Calculated properties

Q: What does r2SCAN give for ordered Hf$_{0.5}$Zr$_{1.5}$Si in Fmm2, No. 42 (remark: metallic, and in good metals electrons carry most of the heat)?
A: The B/G is 1.37, the longitudinal wave velocity is 6.05 km/s, the shear-wave speed c$_{s}$ is 3.68 km/s, the average elastic wave velocity v$_{m}$ is 4.07 km/s, the T$_{D}$ is 452 K and the κ$_{min}$ is 1.0 W/(m·K).

Q: What does r2SCAN+rVV10 give for BaSrAuP in F-43m?
A: The B/G is 1.82, the longitudinal wave velocity is 3.49 km/s, the shear-wave speed c$_{s}$ is 1.97 km/s, the average elastic wave velocity v$_{m}$ is 2.19 km/s, the T$_{D}$ is 214 K and the κ$_{min}$ is 0.45 W/(m·K).

Task: estimate the r2SCAN+rVV10 result for CuTi$_{2}$Te$_{4}$ in Fd$\bar{3}$m, No. 227 (remark: metallic, and in good metals electrons carry most of the heat).
Answer: B/G 2.65, longitudinal wave velocity 4.00 km/s, shear-wave speed c$_{s}$ 2.01 km/s, average elastic wave velocity v$_{m}$ 2.25 km/s, T$_{D}$ 227 K and κ$_{min}$ 0.51 W/(m·K)

Q: What does r2SCAN give for LaCuGaAl in R3m, No. 160 (remark: metallic, and in good metals electrons carry most of the heat)?
A: The B/G is 1.59, the longitudinal wave velocity is 4.83 km/s, the shear-wave speed c$_{s}$ is 2.83 km/s, the average elastic wave velocity v$_{m}$ is 3.13 km/s, the T$_{D}$ is 337 K and the κ$_{min}$ is 0.76 W/(m·K).